* GaAs, As-site vacancy paired with As-site Si (V(As)–Si(As)), q = +2, point group Cs: r2SCAN average distance between the defect Si and its 4 neighbouring Ga atoms in a supercell of 64 lattice sites sampled at a single k-point 2.366 angstrom, total spin magnetic moment 0 Bohr magnetons